crystal; symmetry; case; functional; remark; result
TlMnF₃; Pm-3m, #221; -; r2SCAN; -; mean atomic volume 15.1 Å3/atom
Ba2Zn7F18; P-1; -; r2SCAN; -; "crystallographic density D_x 5.23 g/cc; energy relative to the most stable decomposition products -9 meV/atom; E_coh per atom 4.09 eV/atom"
Ni5ZrO4(BO3)2; Pmc21; -; r2SCAN+U; the magnetic order is undecided; "maximum local moment m_max 1.67 μB; net magnetization 0.13 T; magnetic energy difference ΔE = E_other − E_FM (lowest-energy other order) -18 meV per magnetic atom"
TlSn₂Se₃; Immm, #71; -; r2SCAN+rVV10, from the optical spectrum; -; plasma frequency ω_p of the free electrons 4.23 eV
SrZnO2; Pnma; (101) surface; r2SCAN+rVV10; -; surface formation energy 1.11 J/m2
CuGaSe₂; P-4m2, #115; -; Boltzmann equation in r2SCAN; -; "r2SCAN BTE coherent share of κ_lat at 300 K 0.68 %; lattice thermal conductivity anisotropy ratio κ_max/κ_min at 300 K (BTE, r2SCAN) 1.31; lowest principal lattice thermal conductivity at 300 K from the phonon Boltzmann equation with r2SCAN force constants 7.79 W m⁻¹ K⁻¹; ⟨Γ/ω⟩ (phonon BTE, r2SCAN, 300 K) 1.87 %; orientation-averaged phonon thermal conductivity at 300 K from r²SCAN Boltzmann transport calculations 9.40 W m⁻¹ K⁻¹"
Cu3VTe2S2; Cmm2; -; HSE06; -; calculated lowest direct bandgap 1.57 eV
V₃GeC₂; P6₃/mmc, #194; -; r2SCAN; -; total magnetic moment per atom 0.00 μB per atom